{"compound": "copper (Cu)", "space_group": "Fm-3m, #225", "system": "randomly distributed substitutional Ag on Cu sites, defect-to-lattice-site ratio 25.0:100, frozen ions, orientationally averaged", "method": "r²SCAN + Kubo-Greenwood on PBEsol geometries", "ρ_res [μΩ-cm]": 1.4, "residual resistivity per unit defect concentration [μΩ cm per % of sites]": 0.056}
{"compound": "bare TiN(100)", "system": "C atom (in CH3AlCl; bonded to 3 H and Al) of the adsorbed product of the step AlMe2Cl → AlMeCl* + Me*, coverage 0.86 per nm²", "method": "PBEsol ΔSCF on r²SCAN+rVV10 geometries", "remark": "not checked against measurements; the program warned about the relaxation's electronic state; the product may have lower forms", "C 1s CLS (reference: C bonded to 3 H and Al in AlMe2Cl gas, WF of the adsorbate-free surface added) [eV]": -2.87}
{"compound": "unsupported 8-cation-layer HfO2 (100) slab cleaved from the tetragonal P42/nmc phase", "system": "indexed with a = 3.6 Å, b = 3.6 Å, c = 5.2 Å, (2×1) surface cell, unpassivated", "method": "one-shot HSE06 on r²SCAN+rVV10 orbitals and geometries", "remark": "not checked against measurements; it may have no barrier to the lower form; only metastable; the k-mesh can miss a band edge", "ionisation energy I measured to the upper of the slab's two vacuum levels [eV]": 7.53, "depth of the valence band maximum below the lower of the two surface vacuum levels [eV]": 5.93, "electron affinity (EA) at the higher-vacuum-level face [eV]": 3.45, "electron affinity Eea of the termination with the lower vacuum energy [eV]": 1.85, "calculated band gap (counting any surface states) [eV]": 4.08}
{"compound": "δ-phase ZnCl2(100)", "system": "ligand transfer Cl* + Hacac → acac* + HCl, which hands acac to a top Zn atom (originally bonded to 4 Cl), surface area of 1.82 nm² per cell", "method": "HSE06-D3(BJ)//r²SCAN+rVV10", "remark": "r2SCAN+rVV10 missed its lab check on barriers; a lower path may exist; the product has a lower form", "largest cumulative energy rise from any state to a later one on the reaction and desorption pathway [eV]": 1.62}
{"compound": "aqueous-phase Si-H cleavage reaction between HF and the Si(SiH3)3-H cluster representing silicon", "system": "microsolvated by 4 extra waters, 1 mol/L etchant, associative route", "method": "DLPNO-CCSD(T)/CBS//B3LYP-D4 plus ωB97M-V/SMD solvation", "remark": "this method missed its lab check", "ΔG‡ at 25 °C (maximum rise in G from the reactants or any prior minimum) [kJ/mol]": 106.6, "log10 of the Eyring rate constant per bond (s⁻¹) at 25 °C and 1 M etchant": -5.9}
{"compound": "1st TS of Si-O scission in SiO2 wet etching (etchant H3PO4, water solvent, cluster model SiF3-OSiH3)", "system": "no further explicit waters, etchant at 1 mol/L, associative path; at this point: Si-O forms", "method": "B3LYP-D4/C-PCM", "silicon–oxygen separation along the bond to the leaving group [Å]": 1.603, "imag. freq. (abs. value) [cm⁻¹]": 146, "Si-O distance (forming bond) [Å]": 2.216, "angle between the incoming and leaving groups at the reaction center [degrees]": 83}
{"compound": "amorphous InGaZnO4 with 6.9 OH per nm²", "system": "band of the O-H stretch of OH bonded to Ga and In (one mode per cell) at the reacting site before the step O-H* + Si2Cl6 → O-Si(SiCl3)Cl2* + HCl (SiCl3 = trichlorosilyl), 1.2 nm² cell", "method": "PBEsol", "remark": "not checked against measurements; one small patch, and a learned potential made the glass", "out-of-plane IR intensity per cell [km/mol]": 12}
{"compound": "H loss from adsorbed AlH(CH3)2 to give Al(CH3)2* and H* on the Al/Rh termination of RhAl(110) after preadsorption of 7.9 CH3/nm²", "system": "in-plane cell area 1.01 nm²", "method": "harmonic transition-state theory on RPBE//rev-vdW-DF2", "remark": "the surface itself rearranges; the layer rearranges into a higher form than its reference, and a lower one may exist; any barrier to entering the layer is left out", "log10 of the reactive sticking coefficient at 300 °C, neglecting site blocking by the layer": -17.8}
{"compound": "α-Al2O3", "space_group": "R-3c", "system": "Ta on Al's site, net spin 1 μB at charge -3 and 0 μB at charge -4, in a metastable form at charge -4", "method": "HSE06", "remark": "one charge is never the lowest (negative U); such barriers missed their lab check, and real ones can be far lower", "classical e⁻ capture barrier (CCD curve crossing, q_initial = -3) [eV]": 0.30, "activation barrier for capture of an electron at charge -3, Marcus model [eV]": 0.30}
{"compound": "clean Si(001) 2×1", "system": "reaction SnH4(g) → SnH3* + H* (dissociative adsorption) at neighbouring atoms of two dimers in one row (bare Ge and bare Ge), A = 2.36 nm² per surface cell", "method": "transition-state theory on rev-vdW-DF2//r²SCAN+rVV10", "remark": "r2SCAN+rVV10 missed its lab check on barriers; a barrierless path may exist; a state with two lone dangling bonds may have a lower, spin-polarized form", "log10(k/s⁻¹) from the adsorbed state at 800 °C": 10.3, "log10(k/s⁻¹) from the adsorbed state at 1000 °C": 10.5}
{"compound": "hexagonal germanium dioxide", "system": "Si dopant on a Ge site adjacent to an Al dopant on a Ge site, charge 0, spin 1/2, about C1 symmetry, nucleus: O with 1 Ge at 1.82 Å and 1 Al at 1.87 Å, with the most spin", "method": "HSE06", "remark": "HSE06, which gave the structure, may spread the hole too far", "atomic p spin population ρp (PAW sphere) [electrons]": 0.651}
{"compound": "non-crystalline In-Zn oxide of metal composition In:Zn = 1:2", "system": "In atom (bonded to 6 O; 3.34 Å from the defect) at an O vacancy with two H 4.1 and 4.2 Å away (charge 0; as two H on metals; the missing O was bonded to 4 In; the metals nearest to the vacant site are In at 2.3 Å, In at 2.6 Å, In at 2.6 Å, In at 2.8 Å and Zn at 3.0 Å)", "method": "r²SCAN", "remark": "such values missed their lab check, which had only other elements; a learned potential made the glass; the sign means little, as η is near 1", "¹¹⁵In quadrupole coupling C_Q (eQV_zz/h) [MHz]": 200, "asymmetry parameter of the nuclear quadrupole interaction": 0.91}
{"compound": "amorphous In-Ga-Zn oxide (In:Ga:Zn = 1:4:1)", "system": "O atom (bonded to 1 In and 2 Ga; 3.93 Å from the defect) at interstitial H (charge +1; as a hydroxyl; nearest metals Ga at 2.3 Å, Zn at 2.4 Å, Zn at 2.4 Å, Ga at 2.7 Å and Ga at 3.0 Å)", "method": "LAK on r²SCAN geometries", "remark": "such values missed their lab check; a learned potential made the glass", "nuclear quadrupole coupling constant C_Q of ¹⁷O [MHz]": 4.49}
{"compound": "cubic gallium phosphide", "system": "Mn dopant on a Ga site, net spin moment: 4 μB for charge 0, 5 μB for charge -1", "method": "HSE06", "remark": "from an extrapolated curve; such barriers missed their lab check, and real ones can be far lower", "classical barrier to hole trapping by the defect in charge state -1, from configuration-coordinate curves [eV]": 0.13}
{"compound": "α-quartz SiO2(10-10) with 7.6 vicinal silanols per nm², after adsorbing 1.5 HF per nm²", "system": "surface area of 1.31 nm² per cell", "method": "HSE06//r²SCAN+rVV10", "shift of the vacuum level from the unmodified surface, relative to the potential deep in the slab [eV]": 0.05}
{"compound": "aluminum fluoride (AlF3)", "system": "Al knock-on, α-AlF3, CN = 6 (F), 176 atoms, 0 K, knock-on ~3° from [11-20], 38° from the closest bond, miss distance 0.2 Å to the Al atom 4.8 Å in front, one MD run with 61.6 eV PKA energy", "method": "r²SCAN molecular dynamics", "distance between the recoiling atom and its original site 36.44 fs into the recoil [Å]": 3.13, "distance between the recoiling atom and its original site 53.77 fs into the recoil [Å]": 3.02, "distance between the recoiling atom and its original site 81.64 fs into the recoil [Å]": 2.81, "distance between the recoiling atom and its original site 121.73 fs into the recoil [Å]": 2.76, "distance between the recoiling atom and its original site 180.29 fs into the recoil [Å]": 2.58, "distance between the recoiling atom and its original site 272.61 fs into the recoil [Å]": 2.85}
{"compound": "In2O3 (amorphous)", "system": "O atom (bonded to 4 In; 3.52 Å from the defect) at interstitial H (charge -1; as a hydroxyl; nearest metals In at 2.5 Å, In at 2.6 Å, In at 2.8 Å, In at 2.9 Å and In at 3.0 Å)", "method": "r²SCAN", "remark": "such values missed their lab check; a learned potential made the glass; it may ionize in a larger cell; metals trap two of the electrons, and in HSE06 such forms are almost never as stable as charge +1; includes a lasting rearrangement of the glass", "nuclear quadrupole coupling constant C_Q of ¹⁷O [MHz]": -2.44, "asymmetry parameter of the nuclear quadrupole interaction": 0.80}
{"compound": "gas-phase reaction of the N,N'-dimethylacetamidinate complex Rh(Me-amd)(CO)2 with PH3 to form Rh(PH2)(CO)2 and N,N'-dimethylacetamidine", "system": "HMe-amd: N,N'-dimethylacetamidine, Me-amd: N,N'-dimethylacetamidinate", "method": "transition-state theory with Eckart tunneling on ωB97M-V//ωB97X-D3(BJ)", "remark": "this method missed its lab check on rates", "log10 of the per-collision reaction probability at 100 °C in the high-pressure limit": -10.6, "log10 of the per-collision reaction probability at 200 °C in the high-pressure limit": -9.3, "log10 of the per-collision reaction probability at 300 °C in the high-pressure limit": -8.5, "log10 of the per-collision reaction probability at 400 °C in the high-pressure limit": -7.9}
{"compound": "wurtzite gallium nitride", "space_group": "P6_3mc, #186", "system": "interstitial H adjacent to a Mn dopant on a Ga site, net spin moment: 3 μB for charge +2, 4 μB for charge +1", "method": "HISS", "remark": "the pair isn't bound at some charges", "configuration-coordinate difference ΔQ between the q = +2 and q = +1 equilibrium geometries [amu^½ Å]": 1.82, "maximum atomic displacement between charge states +2 and +1 [Å]": 0.14}
{"compound": "reaction Mo((CH3)3CN)2Cl2* → Mo(CH3C(CH2)(CH3)N)((CH3)3CN)Cl2* + H* on Mo(110) precovered with 3.4 C2H5 per nm²", "system": "in-plane cell area 1.75 nm²", "method": "harmonic transition-state theory on RPBE//rev-vdW-DF2", "remark": "may be too fast, as any rise to the separated fragments isn't counted", "log10 of the reactive sticking coefficient at 300 °C, neglecting site blocking by the layer": -19.3}
{"compound": "clean (110) surface of niobium", "system": "etch step CF4(g) → CF (on 3 Nb) + 3 F (each on 3 Nb) (CF4 breaking its C-F bond), surface area of 1.23 nm² per cell", "method": "transition-state theory on RPBE//r²SCAN+rVV10", "remark": "not checked against measurements", "common logarithm of the reaction frequency per free site in s⁻¹ at 25 °C, gas supplied at 1 Torr": -18.0, "common logarithm of the reaction frequency per free site in s⁻¹ at 250 °C, gas supplied at 1 Torr": -8.7, "common logarithm of the reaction frequency per free site in s⁻¹ at 600 °C, gas supplied at 1 Torr": -3.6}
{"compound": "amorphous In-Ga-Zn oxide (In:Ga:Zn = 1:3:2)", "system": "O atom (bonded to 2 Ga and 2 Zn; 3.24 Å from the defect) at an O vacancy (charge +2; the missing O was bonded to 1 In, 1 Ga and 2 Zn; nearest metals Ga at 1.9 Å, Zn at 2.3 Å, Zn at 2.3 Å, In at 2.8 Å and Zn at 3.4 Å)", "method": "r²SCAN", "remark": "such values missed their lab check; a learned potential made the glass", "nuclear quadrupole coupling constant C_Q of ¹⁷O [MHz]": 2.75, "asymmetry parameter of the nuclear quadrupole interaction": 0.85}
{"compound": "gaseous CHBr2", "system": "name: dibromomethyl radical", "method": "binary-encounter-Bethe (BEB) theory on G0W0 levels//ωB97X-D3(BJ)", "remark": "not checked against measurements", "total electron impact ionisation cross-section at 10 eV [Å²]": 0.149, "total electron impact ionisation cross-section at 12 eV [Å²]": 0.666, "total electron impact ionisation cross-section at 15 eV [Å²]": 2.29, "total electron impact ionisation cross-section at 20 eV [Å²]": 4.97, "total electron impact ionisation cross-section at 30 eV [Å²]": 8.33, "total electron impact ionisation cross-section at 50 eV [Å²]": 10.7}
{"compound": "the aqueous cleavage of the Hf-O bond of HfF3-OHf(OH)3 (a cluster model of HfO2) by HF", "system": "3 further explicit waters, etchant at 1 mol/L, a path on which the metal first binds the new group", "method": "r²SCAN-D4/SMD//B3LYP-D4", "remark": "this method missed its lab check; includes the metal's uptake of water; the metal may hold too few waters; forms with a further bridge, which can be much lower, were left out", "ΔG of the reactant complex vs. separated reactants (25 °C) [kJ/mol]": -105.6, "activation free energy ΔG‡ from the isolated reactants to TS1 at 25 °C (H transfer with formation of the Hf-F bond) [kJ/mol]": -77.8, "G(intermediate) − G(separated reactants) at 25 °C (bond intact, new non-aqua ligand on the metal) [kJ/mol]": -163.5, "G_rel(TS2) at 25 °C (Hf–O bond rupture, isolated reactants = 0) [kJ/mol]": -103.7, "G(product complex) − G(separated reactants) at 25 °C [kJ/mol]": -125.9}
{"compound": "In-Ga-Zn oxide (amorphous, 2:1:2 metal atomic ratio)", "system": "O atom (bonded to 1 In, 1 Ga and 2 Zn; 3.78 Å from the defect) at an O vacancy with one H 2.2 Å away (charge -1; as H on metal; the missing O was bonded to 2 In and 1 Zn; the metals nearest to the vacant site are Zn at 1.7 Å, In at 2.0 Å, In at 2.4 Å, Zn at 2.9 Å and Ga at 3.5 Å)", "method": "r²SCAN", "remark": "such values missed their lab check; a learned potential made the glass; metals trap two of the electrons, and in HSE06 such forms are almost never as stable as charge +1", "nuclear quadrupole coupling constant C_Q of ¹⁷O [MHz]": -3.11, "asymmetry parameter of the nuclear quadrupole interaction": 0.33}
{"compound": "hydroxylated monoclinic ZrO2(001) (7.5 nm⁻² bridging OH)", "system": "etch step *Zr + *OH + HF(g) + HF(g) → *Zr-F + HF(g) + H2O(g) (HF turning OH into H2O, with a second HF as the proton's relay), simulation cell of 1.07 nm²", "method": "HSE06-D3(BJ)//r²SCAN+rVV10", "remark": "not checked against measurements", "combined adsorption energy E_ads of both molecules in the pre-reaction complex (negative if favourable) [eV]": -1.23, "reaction energy from separated reactants to separated products [eV]": 0.16, "ΔEr for the most favorable site identified (isolated reactants → isolated products) [eV]": -0.43, "reaction energy before product desorption (relative to isolated reactants) [eV]": -1.66}
{"compound": "short-circuited Ru(0001)/Pca2_1-HfO2(111)/Ru(0001) heterostructure", "system": "6 cation planes thick, hcp Ru strained to fit the film, abrupt single-domain model, polarization counted from cubic fluorite, with 1 O removed for each outermost cation at its top interface, polarized away from the top interface, planes counted from the interface that the polarization points away from", "method": "r²SCAN+rVV10", "remark": "not checked against measurements", "cation ⟨q_Bader⟩ in cation layer 1 [e]": 2.12, "cation ⟨q_Bader⟩ in cation layer 2 [e]": 2.65, "cation ⟨q_Bader⟩ in cation layer 3 [e]": 2.66, "cation ⟨q_Bader⟩ in cation layer 4 [e]": 2.66, "cation ⟨q_Bader⟩ in cation layer 5 [e]": 2.66, "cation ⟨q_Bader⟩ in cation layer 6 [e]": 2.51}
{"compound": "cubic Y2O3", "space_group": "Ia-3", "system": "Bi on Y's site, on the Y site with 6 O neighbours at a mean 2.28 Å, net spin 0 μB at charge 0 and 1 μB at charge -1", "method": "r²SCAN", "remark": "one charge is never the lowest (negative U); the host also self-traps holes; such barriers missed their lab check, and real ones can be far lower", "classical barrier to hole trapping by the defect in charge state -1, from configuration-coordinate curves [eV]": 1.82, "nonradiative hole capture barrier in the Marcus approximation, charge state -1 before capture [eV]": 1.78}
{"compound": "single Ta adatom at a close-packed step of Rh(100)", "method": "transition-state theory on PBEsol", "remark": "the same calculation in r2SCAN+rVV10 missed its lab check on barriers; the prefactor is assumed, and may be tenfold off", "per-path rate constant for interlayer exchange down the step at 25 °C [s⁻¹]": 0.069, "per-path rate constant for interlayer exchange down the step at 100 °C [s⁻¹]": 35, "per-path rate constant for interlayer exchange down the step at 250 °C [s⁻¹]": 43000, "per-path rate constant for interlayer exchange down the step at 400 °C [s⁻¹]": 2.2e+06}
{"compound": "4H-silicon carbide", "space_group": "P6_3mc, #186", "system": "vanadium dopant on a Si site adjacent to a Mg dopant on a Si site, 4H polytype, charge -1, on the Si site with 4 C at 1.88 to 1.89 Å and the Si site with 4 C at 1.89 to 1.90 Å, atom: Mg with 4 C at 2.07 to 2.14 Å, part of the defect", "method": "HSE06 ΔSCF on r²SCAN geometries", "remark": "such values missed their lab check, which had only other elements; the frozen core may make Mg's shifts 10 to 20% too large", "ΔEB(Mg 2p) relative to Mg_Si (q = -2) [eV]": 0.71}
{"compound": "non-crystalline In-Zn oxide of metal composition In:Zn = 1:5", "system": "O atom (neighbours Zn at 1.84 Å (which has 3 O), Zn at 1.96 Å (4 O), Zn at 1.96 Å (4 O), Zn at 2.21 Å (5 O)), quenched sample no. 6, free of defects, convolved with a 1 eV broadening function, energies calibrated on the observed peak of ZnO", "method": "r²SCAN with half a core hole", "remark": "not checked against measurements; a learned potential made the glass", "absolute height of the 1st of 2 peaks in the oxygen K-edge absorption spectrum [Mb]": 1.07, "O K-edge absorption cross section at the 2nd of 2 peaks [Mb]": 0.70}
{"compound": "amorphous phase of SrTiO3", "system": "reaction Ti-O + NH3 → Ti-NH2 + H-O of one molecule with one Ti-O bond, at one 1.83 Å bond picked as typical, with the attacked Ti bonded to 5 O, and the leaving O to 2 Ti and 2 Sr at angles of 90°, 94° and 129° to the bond, with the molecule beside it, before it reacts", "method": "r²SCAN+rVV10", "remark": "a learned potential made the glass; other bonds change too", "Ti(attacked)–O(leaving) distance [Å]": 1.89, "distance from the molecule-derived N to the attacked Ti site [Å]": 3.20, "interatomic distance between the reacting molecule's N and the migrating H [Å]": 1.02, "internuclear distance r from the migrating H to the leaving-group O [Å]": 4.07}